Relaxed structures from a DFT study of interstitial O near the interface of HfSiO4 on Si(001)

They can include metastable forms and reference structures, such as a clean host or a free molecule. Learned potentials proposed many of the starting structures, and made any amorphous part.

A periodic cell (H4Hf19O89Si123, charge +1, net moment 1 μB), relaxed in r2SCAN:
235
Lattice="10.8885 0 0 0 10.8885 0 -1.2979 0.0441 32.6726" pbc="T T T"
O 1.251 3.93 0.066
O 3.63 6.797 0.104
O 9.199 1.442 0.169
Si 0.383 5.282 0.429
Si 4.856 5.736 0.438
Si 8.336 2.782 0.49
Si 5.606 10.191 0.465
Si 7.424 8.618 0.625
Si 10.326 0.363 0.687
Si 2.604 7.938 0.725
Si 2.304 2.862 0.758
O 6.997 2.403 1.289
Si 9.496 4.29 1.747
Si 6.467 6.836 1.805
Si 6.267 1.1 1.949
Si 3.861 4.111 1.929
Si 3.864 9.495 1.915
Si 9.175 9.559 1.875
Si 1.043 1.395 2.045
Si 1.164 6.756 2.065
Si 7.894 5.439 3.087
Si 10.541 8.141 3.211
Si 5.041 2.6 3.304
Si 10.6 2.834 3.3
Si 5.133 8.093 3.311
Si 2.439 10.846 3.251
Si 7.835 10.842 3.325
Si 2.509 5.4 3.39
Si 6.541 4.024 4.497
Si 9.203 1.41 4.592
Si 9.171 6.785 4.568
Si 1.05 9.487 4.577
Si 3.689 1.327 4.697
Si 1.078 4.085 4.709
Si 3.816 6.787 4.72
Si 6.481 9.478 4.666
Si 10.589 0.009 5.922
Si 7.862 2.736 5.971
Si 5.214 5.382 5.956
Si 10.56 5.467 5.974
Si 7.854 8.121 5.997
Si 2.409 8.166 5.998
Si 5.119 10.868 6
Si 2.38 2.692 6.067
Si 6.498 1.364 7.315
Si 3.81 4.069 7.325
Si 9.22 4.09 7.343
Si 1.036 6.813 7.332
Si 9.231 9.529 7.29
Si 1.016 1.326 7.38
Si 6.511 6.76 7.366
Si 3.763 9.521 7.37
Si -0.324 2.716 8.723
Si 5.159 2.718 8.693
Si 2.43 5.445 8.66
Si 7.877 5.426 8.743
Si 5.135 8.141 8.714
Si -0.306 8.183 8.683
Si 2.409 10.878 8.739
Si 7.864 10.876 8.659
Si 9.181 1.347 10.049
Si 3.804 1.375 10.046
Si 1.086 4.092 10.032
Si 6.52 9.523 10.043
Si 6.493 4.068 10.083
Si 3.751 6.793 10.062
Si 9.235 6.831 10.055
Si 1.044 9.504 10.075
Si 7.828 2.678 11.446
Si 2.478 2.763 11.404
Si 5.127 5.448 11.428
Si -0.265 5.47 11.387
Si 7.871 8.17 11.438
Si -0.336 10.874 11.397
Si 5.167 10.902 11.403
Si 2.406 8.147 11.453
Si 1.086 1.362 12.639
Si 9.23 4.101 12.67
Si 3.814 9.539 12.733
Si 3.815 4.105 12.841
Si 1.054 6.787 12.836
Si 6.477 6.816 12.776
Si 9.214 9.539 12.811
Si 6.466 1.337 12.86
Si -0.244 2.744 13.95
Si 2.426 0.03 14.025
Si 7.845 5.387 14.063
Si 2.461 5.465 14.223
Si -0.331 8.159 14.181
Si 5.155 8.229 14.161
Si 7.835 10.85 14.223
Si 5.142 2.734 14.26
Si 9.301 1.433 15.302
Si 1.049 4.026 15.423
Si 9.079 6.814 15.441
Si 1.136 9.55 15.412
Si 3.659 1.373 15.51
Si 6.593 4.065 15.591
Si 3.846 6.859 15.569
Si 6.516 9.481 15.688
Si -0.147 0.179 16.619
Si -0.495 5.3 16.607
Si 5.615 5.864 16.737
Si 8.357 2.958 16.816
Si 2.73 8.527 16.84
Si 4.896 10.785 16.831
Si 2.003 2.432 16.901
Si 7.317 7.534 16.905
O 9.363 4.196 17.252
O 0.89 1.262 17.352
O 3.847 9.639 17.513
H 9.967 10.328 17.643
O 0.332 6.186 17.677
O 5.371 0.81 18.106
O 8.212 2.034 18.114
H 5.244 5.504 18.126
O 2.062 8.221 18.294
O 2.372 2.974 18.372
O 7.637 7.544 18.506
Hf 0.592 7.171 19.331
O 3.167 0.649 19.618
Si 4.801 1.005 19.607
O -0.289 0.458 19.845
O 9.928 8.577 19.773
Hf 3.206 9.431 19.934
Hf 8.861 1.727 19.976
Hf 1.537 2.11 20.017
O 9.825 5.892 20.007
O 4.172 7.745 20.054
O 5.11 2.462 20.202
O -0.094 3.273 20.154
O 4.355 5.063 20.228
O 7.529 0.395 20.306
O 1.967 6.261 20.328
Hf 8.26 7.303 20.375
O 1.282 9.211 20.37
O 8.342 3.645 20.453
Si -0.215 9.85 20.522
O 5.22 10.55 20.481
Si 9.73 4.398 20.729
Si 3.544 6.387 20.722
Si 4.275 3.638 20.99
O 2.733 3.19 21.097
O 7.62 9.001 21.278
Si 6.642 10.374 21.452
O 7.068 6.242 21.652
O 1.418 0.957 21.892
O 9.364 1.673 22.111
O 3.196 9.77 22.061
O -0.611 9.92 22.082
O 9.984 4.744 22.3
O 3.666 6.6 22.299
O 9.327 7.373 22.34
O 4.952 3.897 22.47
O 5.762 9.26 22.617
Si 2.701 0.308 22.724
O 6.945 0.583 22.659
O 3.878 1.359 22.895
Si 8.053 1.678 23.131
Si 9.698 6.053 23.224
Hf 7.379 8.015 23.204
Hf -0.149 0.406 23.328
Hf 6.593 5.05 23.321
Hf 4.17 8.199 23.345
O 7.376 3.124 23.37
O 5.772 6.979 23.91
O 2.115 8.025 24.012
O 1.889 0.038 24.113
O 8.283 5.924 24.052
Hf 4.622 2.696 24.163
O 0.086 6.207 24.178
O 8.941 0.999 24.356
O 7.881 9.142 24.67
Si 1.394 6.837 24.869
O 5.741 1.34 24.988
O -0.189 10.024 24.957
O 5.645 4.412 25.129
O 2.515 5.692 25.163
O 4.005 9.241 25.174
O 3.068 3.128 25.294
Hf 1.786 9.449 25.733
Hf 8.907 10.319 25.801
Si 2.602 4.417 26.161
O 1.03 7.682 26.204
Si 5.968 1.143 26.552
Si 4.571 9.338 26.695
O 7.484 0.664 26.895
O -1.005 1.196 26.934
O 1.136 4.307 26.867
O 5.729 8.274 27.076
O 5.051 10.825 27.06
Hf 5.779 4.488 27.165
O 1.246 10.647 27.228
O 5.755 2.555 27.272
O 3.651 4.636 27.409
O 9.042 9.201 27.427
O 3.212 9.133 27.538
O 7.719 4.853 27.567
Si 0.261 0.814 27.815
O 1.194 2.055 28.376
Hf 8.46 1.132 28.633
O 5.219 6.22 28.605
Si 5.846 7.72 28.622
O 9.665 3.345 28.741
Hf 0.692 4.16 28.716
Si 8.768 4.753 28.795
O -0.795 5.748 28.926
Si 8.513 8.943 28.923
O 7.425 7.732 29.017
O 3.59 0.87 29.094
O -0.548 0.366 29.187
O 5.371 3.899 29.457
O 7.87 10.329 29.455
Si 2.357 1.736 29.575
O 1.721 5.779 29.593
O 4.952 8.623 29.604
O 7.328 2.208 29.744
Hf 3.752 5.084 29.674
Hf 3.371 9.802 29.661
O 2.484 3.35 29.867
O -1.059 8.574 29.859
O 1.618 8.812 29.891
O 7.853 4.751 30.135
Si 6.722 3.582 30.293
Hf 0.268 7.082 30.329
O 1.598 0.724 30.605
Hf 0.217 10.154 30.758
O 4.006 5.371 31.587
O 3.795 10.228 31.598
O -0.801 6.115 31.677
O 6.397 3.493 31.847
H 6.549 8.252 31.931
O -1.062 10.82 32.044
O 0.491 8.482 32.065
H 1.722 2.19 32.356

A periodic cell (H4Hf19O89Si123, charge -1, net moment 1 μB), relaxed in r2SCAN:
235
Lattice="10.8885 0 0 0 10.8885 0 -1.2979 0.0441 32.6726" pbc="T T T"
O 1.247 3.981 0.094
O 3.625 6.831 0.106
O 9.277 1.504 0.188
Si 5.514 10.08 0.301
Si 0.307 5.28 0.482
Si 4.847 5.778 0.46
O 5.892 0.764 0.591
Si 7.437 8.642 0.599
Si 10.346 0.379 0.716
Si 8.22 2.654 0.693
Si 2.574 7.939 0.742
Si 2.312 2.915 0.776
Si 9.42 4.29 1.78
Si 6.474 6.886 1.815
Si 6.613 1.495 1.906
Si 3.857 4.187 1.948
Si 3.844 9.521 1.891
Si 9.163 9.611 1.895
Si 1.066 1.434 2.055
Si 1.125 6.776 2.082
Si 7.922 5.539 3.128
Si 10.562 8.223 3.232
Si 2.495 0.032 3.252
Si 7.859 0.061 3.322
Si 5.197 2.783 3.258
Si 10.617 2.878 3.314
Si 5.141 8.163 3.308
Si 2.515 5.474 3.414
Si 3.818 1.419 4.623
Si 9.242 1.466 4.63
Si 6.598 4.159 4.569
Si 9.215 6.869 4.603
Si 1.095 9.566 4.59
Si 1.102 4.135 4.721
Si 3.838 6.86 4.737
Si 6.502 9.56 4.653
Si 10.631 0.072 5.943
Si 5.157 0.055 5.995
Si 2.457 2.744 6.023
Si 7.9 2.805 5.993
Si 5.235 5.481 5.997
Si 10.591 5.524 5.988
Si 2.433 8.235 6.011
Si 7.876 8.208 5.998
Si 6.534 1.425 7.333
Si 3.841 4.125 7.337
Si 1.068 6.87 7.35
Si 9.267 9.591 7.309
Si 1.085 1.391 7.374
Si 9.258 4.152 7.37
Si 6.548 6.845 7.393
Si 3.796 9.594 7.375
Si 2.441 0.048 8.744
Si 7.897 0.048 8.665
Si -0.273 2.773 8.713
Si 5.188 2.776 8.696
Si 2.455 5.497 8.662
Si 7.905 5.49 8.749
Si -0.281 8.235 8.687
Si 5.162 8.215 8.72
Si 1.119 4.143 10.046
Si 3.838 1.428 10.057
Si 9.226 1.401 10.051
Si 6.524 4.121 10.093
Si 3.782 6.844 10.066
Si 9.267 6.884 10.071
Si 1.074 9.553 10.082
Si 6.554 9.58 10.059
Si -0.309 0.031 11.388
Si 5.195 0.063 11.399
Si 7.859 2.726 11.435
Si 2.504 2.806 11.396
Si -0.242 5.516 11.382
Si 5.151 5.498 11.419
Si 2.429 8.19 11.444
Si 7.895 8.217 11.435
Si 1.115 1.401 12.637
Si 9.258 4.142 12.673
Si 3.84 9.581 12.73
Si 3.84 4.144 12.837
Si 1.077 6.83 12.839
Si 6.503 6.857 12.778
Si 9.24 9.584 12.814
Si 6.498 1.379 12.862
Si -0.218 2.778 13.918
Si 2.446 0.062 13.999
Si 7.86 5.422 14.037
Si 5.178 8.271 14.136
Si 5.158 2.764 14.244
Si 2.475 5.495 14.202
Si -0.315 8.199 14.172
Si 7.858 10.886 14.218
Si 9.333 1.476 15.291
Si 1.064 4.05 15.413
Si 9.092 6.84 15.431
Si 1.16 9.593 15.409
Si 3.667 1.394 15.506
Si 3.867 6.893 15.539
Si 6.614 4.093 15.57
Si 6.529 9.509 15.688
Si -0.118 0.226 16.61
Si -0.498 5.309 16.565
Si 5.63 5.892 16.701
Si 8.363 2.986 16.782
Si 2.744 8.536 16.805
Si 4.899 10.801 16.816
Si 2.022 2.465 16.882
Si 7.324 7.556 16.875
O 9.369 4.215 17.255
O 0.904 1.302 17.412
O 3.851 9.65 17.54
H 9.982 10.362 17.617
O 0.323 6.185 17.665
O 5.353 0.831 18.109
O 8.194 2.059 18.092
H 5.25 5.539 18.092
O 2.092 8.196 18.279
O 2.393 3.005 18.368
O 7.621 7.546 18.5
Hf 0.575 7.17 19.293
O 3.139 0.643 19.617
Si 4.771 0.999 19.6
O -0.335 0.454 19.832
O 9.903 8.56 19.768
Hf 3.188 9.408 19.843
Hf 8.819 1.728 19.937
Hf 1.499 2.09 19.935
O 9.799 5.885 19.999
O -0.138 3.254 20.128
O 4.135 7.728 20.132
O 5.077 2.441 20.239
O 7.497 0.385 20.293
O 4.309 5.039 20.251
O 1.919 6.246 20.323
Hf 8.233 7.288 20.35
O 1.263 9.231 20.314
O 8.302 3.639 20.445
Si -0.24 9.845 20.495
O 5.189 10.529 20.457
Si 9.697 4.386 20.705
Si 3.486 6.355 20.744
Si 4.213 3.609 21.003
O 2.675 3.154 21.078
O 7.597 8.986 21.266
Si 6.609 10.355 21.425
O 7.033 6.218 21.651
O 1.363 0.947 21.876
O 3.15 9.754 22.038
O 9.312 1.658 22.104
O -0.634 9.897 22.061
O 9.941 4.72 22.282
O 3.582 6.532 22.329
O 9.28 7.353 22.355
O 4.875 3.874 22.497
O 6.893 0.557 22.646
O 5.727 9.231 22.584
Si 2.644 0.288 22.695
O 3.817 1.341 22.912
Si 7.995 1.659 23.115
Si 9.643 6.018 23.215
Hf 7.331 7.997 23.185
Hf -0.204 0.397 23.298
Hf 6.526 5.04 23.313
Hf 4.106 8.187 23.279
O 7.295 3.091 23.369
O 5.718 6.955 23.88
O 8.232 5.875 24.049
O 2.067 7.972 24.024
O 1.829 10.89 24.085
Hf 4.57 2.66 24.188
O 0.035 6.149 24.17
O 8.878 0.987 24.348
O 7.823 9.127 24.663
Si 1.321 6.798 24.881
O -0.254 10.023 24.948
O 5.646 1.271 25.03
O 3.984 9.225 25.097
O 5.61 4.361 25.174
O 2.421 5.654 25.242
O 3.002 3.1 25.31
Hf 1.712 9.42 25.693
Hf 8.844 10.315 25.795
Si 2.516 4.359 26.211
O 0.908 7.675 26.178
Si 5.881 1.057 26.592
Si 4.526 9.219 26.623
O 7.427 0.669 26.924
O 1.056 4.229 26.934
O -1.064 1.155 26.955
O 5.633 8.094 26.989
O 5.052 10.667 27.088
Hf 5.699 4.377 27.209
O 1.203 10.606 27.22
O 5.583 2.445 27.332
O 3.136 9.02 27.423
O 8.972 9.17 27.41
O 3.574 4.558 27.454
O 7.625 4.667 27.716
Si 0.196 0.743 27.828
O 1.117 1.978 28.421
O 5.195 6.082 28.608
Si 5.785 7.596 28.554
Hf 8.39 1.081 28.688
Hf 0.602 4.065 28.786
O 9.571 3.189 28.888
O 7.36 7.657 28.948
Si 8.443 8.879 28.903
Si 8.649 4.582 28.968
O -0.921 5.596 29.035
O 3.481 0.76 29.097
O -0.614 0.266 29.185
O 4.863 8.505 29.493
Hf 3.263 9.659 29.543
O 7.794 10.253 29.455
Si 2.281 1.651 29.62
O 5.256 3.774 29.589
O 1.621 5.687 29.638
Hf 3.682 4.998 29.721
O 7.196 2.069 29.832
O 1.497 8.729 29.797
O 2.414 3.269 29.904
O -1.154 8.491 29.859
O 7.733 4.565 30.313
Hf 0.169 7.016 30.362
Si 6.572 3.404 30.466
O 1.51 0.679 30.669
Hf 0.158 10.09 30.774
O 3.634 9.906 31.489
O 3.968 5.379 31.602
O -0.922 6.12 31.727
O 6.176 3.264 32.017
H 6.644 8.204 31.953
O 0.465 8.435 32.045
O -1.1 10.781 32.054
H 1.728 2.277 32.353

A periodic cell (H4Hf19O89Si123, charge -1, net moment 1 μB), relaxed in r2SCAN:
235
Lattice="10.8885 0 0 0 10.8885 0 -1.2979 0.0441 32.6726" pbc="T T T"
O 9.208 1.439 0.145
O 1.219 3.996 0.09
O 3.611 6.82 0.091
Si 7.819 2.246 0.416
Si 0.274 5.281 0.526
Si 4.844 5.767 0.456
Si 5.576 10.175 0.472
Si 10.328 0.36 0.686
Si 2.559 7.923 0.749
Si 7.428 8.643 0.651
Si 2.279 2.922 0.769
O 8.175 3.71 0.989
Si 6.396 1.124 1.811
Si 6.461 6.878 1.837
Si 3.858 4.162 1.931
Si 9.385 4.404 1.852
Si 3.817 9.515 1.888
Si 9.192 9.58 1.899
Si 1.026 1.439 2.039
Si 1.141 6.754 2.123
Si 2.469 0.038 3.24
Si 5.217 2.704 3.168
Si 7.933 5.627 3.228
Si 7.864 0.026 3.309
Si 10.578 2.878 3.299
Si 5.128 8.163 3.313
Si 10.582 8.214 3.257
Si 2.539 5.447 3.427
Si 6.597 4.119 4.523
Si 3.818 1.42 4.597
Si 9.224 1.455 4.62
Si 1.097 9.569 4.6
Si 1.086 4.127 4.709
Si 3.84 6.847 4.746
Si 9.227 6.922 4.678
Si 6.505 9.551 4.66
Si 10.62 0.071 5.94
Si 5.149 0.055 5.981
Si 2.454 2.739 6.006
Si 7.89 2.797 5.985
Si 5.24 5.447 5.973
Si 10.597 5.521 5.999
Si 2.433 8.228 6.013
Si 7.87 8.234 6.045
Si 6.524 1.421 7.327
Si 3.835 4.12 7.327
Si 9.266 9.611 7.334
Si 1.085 1.386 7.363
Si 9.253 4.144 7.363
Si 6.543 6.822 7.386
Si 1.07 6.867 7.357
Si 3.799 9.589 7.37
Si 2.439 0.042 8.735
Si 7.889 0.059 8.674
Si -0.274 2.769 8.704
Si 5.18 2.773 8.689
Si 2.458 5.493 8.66
Si 7.905 5.481 8.746
Si -0.283 8.233 8.69
Si 5.159 8.202 8.71
Si 1.117 4.14 10.039
Si 3.833 1.423 10.05
Si 9.224 1.407 10.052
Si 6.519 4.115 10.086
Si 3.78 6.841 10.064
Si 9.263 6.879 10.068
Si 1.074 9.551 10.079
Si 6.551 9.573 10.051
Si -0.313 0.029 11.382
Si 5.191 0.056 11.39
Si 7.856 2.727 11.432
Si 2.501 2.802 11.389
Si -0.244 5.513 11.376
Si 5.149 5.494 11.415
Si 2.427 8.187 11.44
Si 7.892 8.213 11.43
Si 1.111 1.398 12.631
Si 9.255 4.142 12.668
Si 3.837 9.578 12.725
Si 3.836 4.141 12.83
Si 1.075 6.827 12.833
Si 6.501 6.853 12.773
Si 9.237 9.581 12.807
Si 6.494 1.373 12.853
Si -0.222 2.776 13.912
Si 2.443 0.059 13.993
Si 7.858 5.421 14.034
Si 5.174 8.267 14.133
Si 5.155 2.761 14.236
Si 2.472 5.492 14.196
Si -0.318 8.196 14.165
Si 7.855 10.883 14.211
Si 9.329 1.473 15.284
Si 1.06 4.047 15.406
Si 9.09 6.839 15.426
Si 1.156 9.591 15.401
Si 3.666 1.391 15.498
Si 3.861 6.889 15.534
Si 6.609 4.09 15.564
Si 6.526 9.507 15.682
Si -0.122 0.224 16.603
Si -0.5 5.307 16.56
Si 5.624 5.888 16.695
Si 8.359 2.984 16.775
Si 2.739 8.535 16.8
Si 4.896 10.799 16.811
Si 2.02 2.462 16.873
Si 7.319 7.552 16.867
O 9.364 4.213 17.247
O 0.901 1.3 17.403
O 3.847 9.647 17.531
H 9.976 10.36 17.608
O 0.324 6.179 17.66
O 5.35 0.83 18.102
O 8.192 2.058 18.085
H 5.247 5.534 18.087
O 2.081 8.199 18.271
O 2.394 3.001 18.358
O 7.618 7.538 18.489
Hf 0.576 7.163 19.29
O 3.138 0.638 19.609
Si 4.769 0.996 19.594
O -0.332 0.446 19.819
O 9.901 8.553 19.755
Hf 3.187 9.403 19.843
Hf 8.823 1.723 19.929
Hf 1.498 2.085 19.924
O 9.799 5.878 19.992
O -0.137 3.25 20.12
O 4.142 7.722 20.094
O 5.074 2.435 20.239
O 7.502 0.377 20.279
O 4.317 5.031 20.258
O 1.929 6.242 20.313
Hf 8.228 7.277 20.339
O 1.262 9.219 20.315
O 8.305 3.633 20.444
Si -0.242 9.837 20.483
O 5.19 10.527 20.451
Si 9.701 4.38 20.702
Si 3.497 6.357 20.729
Si 4.209 3.6 21.008
O 2.668 3.152 21.068
O 7.579 8.974 21.249
Si 6.611 10.353 21.413
O 7.021 6.216 21.643
O 1.364 0.938 21.86
O 3.16 9.755 22.031
O -0.641 9.89 22.046
O 9.324 1.653 22.09
O 9.952 4.721 22.279
O 3.594 6.558 22.312
O 9.269 7.347 22.334
O 4.863 3.86 22.507
O 6.906 0.552 22.63
O 5.721 9.233 22.59
Si 2.65 0.291 22.681
O 3.803 1.362 22.904
Si 8.007 1.655 23.1
Si 9.631 6.019 23.205
Hf 7.316 7.98 23.164
Hf -0.192 0.384 23.283
Hf 6.518 5.02 23.311
Hf 4.108 8.188 23.3
O 7.322 3.094 23.358
O 5.709 6.952 23.881
O 8.221 5.871 24.036
O 2.057 7.977 24.001
O 1.839 10.884 24.07
Hf 4.535 2.666 24.216
O 0.001 6.183 24.181
O 8.89 0.97 24.328
O 7.831 9.094 24.648
Si 1.308 6.812 24.868
O -0.241 9.997 24.926
O 5.63 1.235 24.968
O 5.591 4.375 25.149
O 2.385 5.641 25.198
O 3.959 9.184 25.162
O 2.962 3.101 25.341
Hf 1.746 9.421 25.687
Hf 8.855 10.288 25.753
Si 2.474 4.382 26.211
O 0.943 7.68 26.187
Si 5.887 1.061 26.534
Si 4.514 9.235 26.693
O 7.438 0.669 26.851
O -1.032 1.147 26.916
O 1.021 4.272 26.959
O 5.641 8.128 27.06
O 1.287 10.698 27.126
O 5.062 10.694 27.086
O 5.532 2.474 27.193
Hf 5.655 4.4 27.21
O 3.542 4.64 27.433
O 8.968 9.181 27.4
O 3.151 9.065 27.53
Si 0.244 0.759 27.781
O 7.566 4.651 27.805
O 1.116 2.009 28.415
Hf 8.441 1.023 28.598
Si 5.795 7.637 28.625
O 5.156 6.143 28.676
Hf 0.551 4.069 28.807
O 9.53 3.111 28.917
Si 8.475 8.863 28.9
O 7.384 7.651 28.981
O -0.539 0.212 29.123
O 3.509 0.844 29.095
Si 8.571 4.478 29.065
O -1.008 5.508 29.166
O 5.153 3.772 29.422
O 7.051 1.989 29.479
O 7.857 10.236 29.478
Si 2.284 1.699 29.613
O 1.571 5.711 29.647
O 4.931 8.582 29.589
Hf 3.633 5.061 29.705
Hf 3.356 9.768 29.674
O -1.089 8.47 29.815
O 2.369 3.317 29.911
O 1.616 8.793 29.93
Si 6.398 3.199 30.283
O 7.609 4.327 30.389
Hf 0.142 7.003 30.447
O 1.536 0.705 30.659
Hf 0.196 10.104 30.755
O 3.977 5.371 31.595
O 3.816 10.227 31.582
O 5.81 2.652 31.671
O -0.993 6.146 31.783
H 6.554 8.277 31.955
O -1.081 10.798 32.03
O 0.416 8.423 32.072
H 1.686 2.277 32.343

A periodic cell (H4Hf19O89Si123, charge -2), relaxed in r2SCAN:
235
Lattice="10.8885 0 0 0 10.8885 0 -1.2979 0.0441 32.6726" pbc="T T T"
O 9.203 1.431 0.14
O 1.22 4 0.1
O 3.602 6.819 0.086
Si 7.821 2.246 0.426
Si 0.275 5.285 0.547
Si 4.836 5.77 0.469
Si 5.579 10.178 0.488
Si 10.326 0.361 0.698
Si 7.428 8.644 0.669
Si 2.276 2.926 0.787
Si 2.559 7.924 0.764
O 8.19 3.712 0.983
Si 6.396 1.129 1.824
Si 6.456 6.878 1.85
Si 3.856 4.166 1.948
Si 9.386 4.407 1.868
Si 3.819 9.516 1.9
Si 9.191 9.584 1.916
Si 1.022 1.44 2.052
Si 1.141 6.758 2.14
Si 2.467 0.039 3.249
Si 5.215 2.706 3.179
Si 7.929 5.628 3.238
Si 7.862 0.03 3.322
Si 10.574 2.881 3.311
Si 5.125 8.162 3.326
Si 10.578 8.218 3.27
Si 2.539 5.45 3.442
Si 6.595 4.12 4.537
Si 3.817 1.419 4.609
Si 9.223 1.458 4.636
Si 1.095 9.573 4.612
Si 1.084 4.128 4.721
Si 9.225 6.923 4.689
Si 6.503 9.552 4.672
Si 3.839 6.848 4.765
Si 10.618 0.075 5.948
Si 5.147 0.057 5.988
Si 2.456 2.738 6.012
Si 7.889 2.799 5.995
Si 5.24 5.448 5.982
Si 10.594 5.524 6.003
Si 2.431 8.231 6.022
Si 7.87 8.236 6.052
Si 6.523 1.422 7.335
Si 3.835 4.12 7.335
Si 9.265 9.613 7.341
Si 1.085 1.389 7.371
Si 9.253 4.148 7.371
Si 6.543 6.823 7.395
Si 1.068 6.868 7.364
Si 3.797 9.592 7.378
Si 2.439 0.045 8.737
Si 7.889 0.061 8.676
Si -0.274 2.772 8.705
Si 5.179 2.774 8.692
Si 2.458 5.495 8.659
Si 7.906 5.485 8.749
Si -0.284 8.235 8.692
Si 5.157 8.204 8.711
Si 1.117 4.143 10.041
Si 3.834 1.424 10.055
Si 9.224 1.409 10.053
Si 6.52 4.117 10.089
Si 3.78 6.841 10.065
Si 9.263 6.882 10.072
Si 1.075 9.552 10.081
Si 6.55 9.574 10.054
Si -0.312 0.031 11.377
Si 5.191 0.057 11.388
Si 7.858 2.729 11.43
Si 2.501 2.804 11.385
Si -0.243 5.516 11.373
Si 5.151 5.498 11.411
Si 2.428 8.188 11.437
Si 7.892 8.216 11.429
Si 1.112 1.399 12.627
Si 9.257 4.144 12.666
Si 3.837 9.579 12.723
Si 3.839 4.142 12.826
Si 1.076 6.829 12.831
Si 6.502 6.856 12.774
Si 9.239 9.584 12.806
Si 6.496 1.374 12.852
Si -0.219 2.777 13.898
Si 2.443 0.061 13.98
Si 7.862 5.423 14.021
Si 5.177 8.272 14.121
Si 5.157 2.761 14.226
Si 2.475 5.494 14.184
Si -0.316 8.2 14.158
Si 7.858 10.885 14.207
Si 9.335 1.479 15.276
Si 1.064 4.045 15.392
Si 9.092 6.839 15.415
Si 1.159 9.599 15.395
Si 3.663 1.391 15.488
Si 6.615 4.09 15.55
Si 3.866 6.894 15.52
Si 6.528 9.504 15.675
Si -0.499 5.302 16.537
Si -0.115 0.233 16.593
Si 5.629 5.889 16.673
Si 8.361 2.988 16.757
Si 7.321 7.549 16.847
Si 2.743 8.536 16.775
Si 4.898 10.8 16.794
Si 2.024 2.466 16.855
O 9.37 4.212 17.24
O 0.904 1.308 17.416
O 3.846 9.65 17.532
H 9.982 10.367 17.597
O 0.324 6.168 17.651
O 5.352 0.83 18.092
O 8.188 2.07 18.078
H 5.247 5.533 18.064
O 2.404 3.006 18.345
O 2.093 8.188 18.256
O 7.618 7.537 18.48
Hf 0.58 7.161 19.265
O 3.14 0.637 19.603
Si 4.771 0.996 19.581
O 9.906 8.551 19.745
O -0.333 0.449 19.81
Hf 3.19 9.398 19.798
Hf 8.823 1.729 19.91
Hf 1.497 2.079 19.887
O 9.799 5.878 19.984
O -0.138 3.248 20.108
O 4.14 7.721 20.099
O 5.076 2.433 20.234
O 7.509 0.379 20.271
O 4.311 5.031 20.258
O 1.924 6.243 20.308
Hf 8.231 7.279 20.319
O 1.269 9.231 20.292
O 8.306 3.635 20.445
O 5.195 10.527 20.439
Si -0.236 9.838 20.466
Si 9.704 4.381 20.692
Si 3.491 6.357 20.726
Si 4.202 3.595 20.998
O 2.664 3.142 21.052
O 7.581 8.974 21.238
Si 6.613 10.354 21.399
O 7.022 6.215 21.637
O 1.361 0.937 21.852
O 3.162 9.754 22.022
O -0.635 9.885 22.032
O 9.326 1.652 22.086
O 9.96 4.723 22.27
O 3.586 6.556 22.311
O 9.268 7.347 22.331
O 4.857 3.857 22.501
O 6.906 0.55 22.621
O 5.723 9.234 22.581
Si 2.648 0.288 22.668
O 3.799 1.361 22.905
Si 8.007 1.653 23.091
Si 9.631 6.018 23.197
Hf 7.315 7.98 23.15
Hf -0.193 0.382 23.267
O 7.317 3.09 23.349
Hf 6.516 5.022 23.298
Hf 4.101 8.194 23.283
O 5.708 6.951 23.868
O 8.222 5.861 24.028
O 2.053 7.975 23.995
O 1.838 10.88 24.06
Hf 4.537 2.666 24.209
O -0.001 6.181 24.178
O 8.887 0.966 24.323
O 7.836 9.087 24.642
Si 1.305 6.812 24.864
O -0.241 9.997 24.918
O 5.636 1.239 24.965
O 5.593 4.374 25.148
O 2.38 5.642 25.201
O 3.957 9.177 25.157
O 2.965 3.104 25.338
Hf 1.745 9.423 25.679
Hf 8.856 10.285 25.747
Si 2.476 4.381 26.212
O 0.939 7.683 26.181
Si 5.889 1.059 26.53
Si 4.51 9.232 26.69
O 7.438 0.663 26.852
O -1.033 1.145 26.919
O 1.026 4.268 26.965
O 5.639 8.127 27.058
O 1.288 10.705 27.115
O 5.059 10.693 27.075
O 5.534 2.47 27.194
Hf 5.657 4.396 27.21
O 3.546 4.639 27.431
O 8.974 9.178 27.397
O 3.15 9.065 27.529
Si 0.245 0.757 27.783
O 7.568 4.645 27.804
O 1.115 2.006 28.42
Hf 8.442 1.016 28.601
Si 5.798 7.635 28.623
O 5.159 6.141 28.677
Hf 0.553 4.069 28.814
O 9.531 3.104 28.919
Si 8.483 8.857 28.899
O 7.389 7.646 28.973
O -0.535 0.205 29.123
O 3.505 0.841 29.1
Si 8.573 4.472 29.067
O -1.006 5.501 29.17
O 5.155 3.769 29.425
O 7.052 1.983 29.48
O 7.861 10.228 29.476
Si 2.281 1.697 29.621
O 4.938 8.581 29.587
Hf 3.637 5.059 29.717
O 1.574 5.71 29.652
Hf 3.363 9.767 29.69
O -1.083 8.462 29.817
O 2.37 3.316 29.914
O 1.623 8.797 29.94
Si 6.399 3.193 30.289
O 7.61 4.322 30.389
Hf 0.149 7.003 30.471
O 1.532 0.71 30.67
Hf 0.196 10.104 30.769
O 3.971 5.372 31.602
O 3.823 10.228 31.589
O 5.811 2.651 31.676
O -0.99 6.144 31.793
H 6.551 8.283 31.97
O -1.083 10.799 32.035
O 0.414 8.427 32.082
H 1.688 2.287 32.358
